Calculated properties

r²SCAN gives Ba₂AlGaSn₂H₂ in #156 (+0.75% uniaxial strain along [0001]) a volume of 24.5 Å3/atom.

r²SCAN gives Co4PdPt3 in Cm (+1.5% shear strain between [100] and [010]) a net spin moment of 1.22 Bohr magnetons per atom.

N12 predicts that the Sr-Ti-Ir-Al compound SrTiIrAl in #216 has a calculated minimum direct band gap of 0.703 eV.

r²SCAN predicts that CuGa₂PS₂ in #119 has a heat of formation of -0.64 eV per atom.

r2SCAN+rVV10 gives C3H5N3O8 in Cmc21 (-0.5% biaxial strain in the (001) plane) (remark: doubtful) a harmonic mean of the directional hole effective masses of 5.591 m₀.

PET-OMat-S (machine-learned potential) gives the V-Mo compound VMo₂ in #164 a volume of 15.0 Å3/atom.

PET-OMat-S (machine-learned potential) gives the Hf-Rh-Pd-Al compound Hf₃Rh₂PdAl₃ in #189 (-3% biaxial strain in the (0001) plane, other dimensions held) a strain energy per atom of 31.66 meV/atom and an average in-plane normal stress (+ tensile, − compressive) of -10.65 GPa.

optB88-vdW gives kotulskite (PdTe) in #194 (+2.25% shear strain between [1-100] and [0001]) an electronic DOS in a window of about ±0.2 eV centered on the Fermi energy of 0.525 states/eV per atom, a mean Fermi velocity ⟨v_F⟩ of 5.573 10⁵ m/s, a strain energy per atom of 0.700 meV/atom and a shearing stress of 0.467 GPa.

rev-vdW-DF2 predicts that ordered AlSe₀.₅S₀.₅ in #11 has a volume of 23.6 Å3/atom.

GGA-PBEsol predicts that BaCdBiH (barium cadmium bismuth hydride) in #129 has a C11 of 79.93 GPa, a C12 of 21.03 GPa, a C13 of 25.57 GPa, a C33 of 38.61 GPa, a Hill-averaged Poisson ratio of 0.286 and a longitudinal sound velocity v_l (polycrystalline) of 2.809 km s⁻¹.

MVS gives BaAgAsS₄ in #82 (remark: doubtful) a harmonic mean of the directional hole effective masses of 3.543 m₀.

GGA-PBEsol predicts that RuIr₃O₈ (ruthenium iridium oxide) in #71 (-2% biaxial strain in the (100) plane) has an electronic DOS in a window of about ±0.4 eV centered on the Fermi energy of 0.450 states/eV per atom, a strain energy per atom of 13.29 meV/atom and an average in-plane normal stress (+ tensile, − compressive) of -10.17 GPa.